DFT results

the gas-phase reaction Si(OCH3)3(CH2CH2CH3) + Si(CH3)(OSiH3)3 → Si(CH3)(OCH3)2(CH2CH2CH3) + Si(OCH3)(OSiH3)3, second reactant: a molecular model of a methyl; surface modeled: a low-k organosilicate by ωB97X-D3(BJ) -> r(Si–O) of the reacting bond in the first reactant 1.64 Å, MBO of the reacting Si–O bond in reactant 1 1.21, Hirshfeld charge of Si in the first reactant 0.51 e, internuclear distance of the reacting Si–C bond in the second reactant 1.84 Å, Si–C Mayer bond order in the second reactant (reacting bond) 1.22, reaction-site Si charge in the second reactant from Hirshfeld population analysis 0.57 e
amorphous HfO2 with 6.7 OH per nm², reaction O-[C3H7Cl2Si]* + HfCp(NMe2)3 → O-Hf(C5H5)(NMe2)2* + [C3H7Cl2Si]NMe2* (HfCp(NMe2)3 = (cyclopentadienyl)tris(dimethylamido)hafnium) at a full inhibitor layer of trichloro(propyl)silane (bound by Si(nPr)Cl3 + H* → SiC3H7Cl2* + HCl; 2.5 per nm²), less one molecule per cell,, 1.19 nm² cell by rev-vdW-DF2//r²SCAN+rVV10 (remark: not checked against measurements; one patch of a glass that a learned potential made; other bonds change too) -> reaction energy to the adsorbed products, relative to the separated reactants -0.60 eV
cubic Y2O3 in Ia-3, Zr on Y's site, on the 8a site with 6 O neighbours at a mean 2.28 Å by HSE06 -> nearest-neighbour Zr–O distance, charge state +1 2.13 Å, Δr(Zr) from the lattice site, q = +1 0.00 Å, nearest-neighbour Zr–O distance, charge state 0 2.16 Å, Δr(Zr) from the lattice site, q = 0 0.17 Å, nearest-neighbour Zr–O distance, charge state -1 2.14 Å, Δr(Zr) from the lattice site, q = -1 0.31 Å
triply Ge-backbonded Ge dangling-bond defect with additional H close to where Al2O3 meets the (001) face of germanium, 0.3 Å into the Ge from interface 1, the upper (001) face of Ge against Al2O3 by HSE06 (remark: one site in one model; includes a wider rearrangement of the stack; a lower structure may be missing; not checked against measurements) -> binding energy referenced to a single H atom in vacuum (p-type limit with EF at the Ge VBM, positive for exothermic binding) 1.25 eV, energy gained on binding a free hydrogen atom when the Fermi level lies at germanium mid-gap 1.58 eV, binding energy Eb with respect to a free H atom (EF at the Ge CBM, Eb > 0 if bound) 1.92 eV